compound & case & method & remark & isotropic HFCC of magnesium-25 [MHz] & ²⁵Mg axial hyperfine parameter b (A∥ = a + 2b) [MHz] \\
\hline
B1 magnesium oxide & gallium–vacancy defect pair ($\mathrm{Ga_{Mg}}$–$\mathrm{V_{Mg}}$), charge +2, spin 3/2, about C2v symmetry, nucleus: Mg with 6 O at 2.00 to 2.23 Å, 2.23 Å from the atom with the most spin, mean of 2 alike & HSE06 & the isotropic part lacks core polarization & 1.86 & -0.27 \\